Simulation summary

HSE06 gives praseodymium oxyselenide in P-3m1, #164 (remark: 4f levels left out) a calculated band-gap energy of 3.15 eV.
HSE06 gives ZrTi₂Pt₄Sb₄ in I-42m, #121 a calculated direct gap Eg^dir of 1.90 eV, a calculated band gap including spin-orbit coupling of 1.41 eV and a calculated direct band gap with SOC of 1.77 eV.
HSE06 predicts that KAgOsBr₆ in P312, #149 has a calculated band-gap energy of 1.18 eV.
r²SCAN predicts that SrIr₄In₈ in I4/mmm, #139 has a nearest-neighbour bond length d(Ir–In) of 2.79 Å and a nearest-neighbour bond length d(Sr–In) of 3.19 Å.